Crystal, Symmetry, Functional, Shear modulus [GPa], Young's modulus [GPa], Poisson ratio, Density [g/cm³], Hydrostatic bulk modulus [GPa], Universal anisotropy index, measured
Li₂Ba₄Cd₃P₆, Cmcm, r²SCAN+rVV10, 36.2, 88.0, 0.21, 4.84, 51.1, 0.07, -
Sc₃SbSe₂, C2/c, r2SCAN, 46.0, 116, 0.26, 5.20, 79.5, 1.1, -
CsRb₂TlBr₄, P2/m, r²SCAN+rVV10, 6.7, 17.8, 0.32, 4.22, 16.6, 5.9, -
SnHPO3, Cc, r²SCAN+rVV10, 20.0, 46.1, 0.15, 3.94, 17.7, 1.3, -
Ca8In2Bi, C2/m, r2SCAN, 13.8, 35.0, 0.27, 3.37, 23.1, 2.8, -
LiPbF₃, R3c, r2SCAN, 26.0, 64.6, 0.24, 7.34, 41.4, 0.44, -
Ba₂RuO₂Se₂, C2/m, r2SCAN, 28.7, 73.4, 0.28, 6.04, 53.2, 0.50, -
Zr₂AuAl₂, P4/mbm, r2SCAN, 85.4, 209, 0.23, 7.66, 126, 0.27, -
Y10NiCd3, P63/mmc, r2SCAN, 28.2, 71.9, 0.27, 5.39, 52.6, 0.03, -
calcium pyroselenite, Pbcn, r2SCAN, 19.8, 51.8, 0.31, 3.53, 45.0, 1.3, -
hilgardite-type Sr₂B₅O₉Cl, -, r2SCAN, 50.7, 124, 0.22, 3.23, 71.7, 1.0, -
La₂TiRh₄Ge₃, P4̄m2, r2SCAN, 43.8, 119, 0.36, 8.50, 139, 0.11, -
SrMoAsO₆, P312, r²SCAN+U, 45.9, 121, 0.32, 4.88, 95.0, 1.8, -
Sr2IrAgN, P4/mmm, r2SCAN, 39.0, 99.6, 0.28, 7.28, 64.2, 2.7, -
FeCoRuGa, F4̄3m, r2SCAN, 87.8, 231, 0.32, 9.50, 212, 1.5, -
HgS2O7, P21/c, r2SCAN, 9.2, 24.1, 0.31, 4.44, 21.2, 1.0, -
YHf₂Ni₉, R3̄m, r2SCAN, 76.5, 201, 0.32, 10.2, 183, 0.21, -
Sc₆P₂SeS₃, C2/m, r2SCAN, 64.2, 158, 0.23, 3.78, 98.0, 0.51, -
cerium gallate, Pnma, r²SCAN+U, 85.4, 222, 0.30, 7.31, 182, 0.11, CeGaO3 (perovskite): density 7.333 g/cm³ (from unit-cell volume)
AgZnGa₂, C2/c, r2SCAN, 14.4, 40.4, 0.40, 7.69, 61.2, 15, -
Sc₃CSb, Cmmm, r2SCAN, 62.7, 154, 0.22, 4.72, 92.8, 0.42, -
Ba₂Ag₃Zn₄In, P4̄m2, r2SCAN, 10.5, 29.4, 0.40, 6.79, 48.9, 2.4, -
Ba₂Al₃Ge, Pmm2, r2SCAN, 34.1, 81.0, 0.19, 3.93, 42.2, 0.17, -
Sc₂Mn₃Ni, C2/m, r2SCAN, 51.1, 125, 0.22, 5.43, 74.1, 0.35, -
V₆RuGa, Pm3̄, r2SCAN, 91.2, 239, 0.31, 7.42, 212, 0.26, -
Rh2PtZn3, P-3m1, r2SCAN, 82.6, 218, 0.32, 12.2, 199, 0.66, -
Sc₃Mg₂Zr₃, Immm, r2SCAN, 35.0, 88.6, 0.27, 4.04, 62.8, 1.2, -
InTe₂Se, P2₁/m, r²SCAN+rVV10, 12.0, 32.4, 0.35, 6.27, 35.0, 4.8, -
Sc₂CrRu₅B₂, P4/mbm, r2SCAN, 114, 297, 0.30, 8.66, 246, 0.10, -
Sc₆GeP₂Te₃, C2/m, r2SCAN, 53.5, 131, 0.23, 4.87, 80.0, 0.36, -
SrScGe, P4/nmm, r2SCAN, 32.8, 79.3, 0.21, 4.13, 45.2, 0.10, -
HoRh₃Si₂, P6/mmm, r2SCAN, 111, 280, 0.26, 9.31, 192, 0.08, -